Simulation summary

According to rev-vdW-DF2, C₂H₆* → 2 CH₃* on Mo(321) (remark: this method missed its lab check) has an energy barrier for the surface reaction from the adsorbed initial state of 1.55 eV and a saddle-point energy with respect to the gaseous reactant of 1.18 eV.
According to r2SCAN+rVV10//rev-vdW-DF2, the decomposition of surface-bound CO₂ to surface-bound CO and O on Ru(0001) already carrying 11.8 O adatoms per nm² (periodic surface cell of 1.02 square nanometres) (remark: the same calculation in rev-vdW-DF2 missed its lab check on clean surfaces' barriers) has an energy barrier for the surface reaction from the adsorbed initial state of 1.30 eV, a reverse activation barrier from the separately adsorbed products of 1.56 eV and a saddle-point energy with respect to the gaseous reactant of 1.01 eV.
At the r2SCAN+rVV10//rev-vdW-DF2 level, the reaction NH2* → NH* + H* on Al-terminated RuAl(100) (remark: the same calculation in rev-vdW-DF2 missed its lab check) shows an energy barrier for the surface reaction from the adsorbed initial state of 1.58 eV.
At the r2SCAN+rVV10//rev-vdW-DF2 level, the reaction Ta(CH3)2(NH2)Cl2* → Ta(CH3)2(NH)Cl2* + H* on N-terminated ε-TaN(10-11) (remark: the same calculation in rev-vdW-DF2 missed its lab check; a reactant or product has no intact minimum) shows an energy barrier for the surface reaction from the adsorbed initial state of 1.24 eV.